First-principles data

compound, symmetry, theory, remark, mean electron effective mass [electron masses]
ScInGa2Al4N8, "I4mm, tetragonal", DFT (PBE), doubtful: the gap is so narrow that the bands may be inverted, 0.32